compound & space group & functional & band strength A of the most intense infrared absorption [km/mol per formula unit] & total IR intensity per unit volume [km/mol per Å³] & relative contribution of the strongest band to the total infrared intensity [%] & maximum phonon frequency ω$_{max}$ at the Gamma point (no NAC) [1/cm] \\
\hline
Sn$_2$ZnCl$_6$ & R3 & r²SCAN+rVV10 & 431 & 8.03 & 23 & 271 \\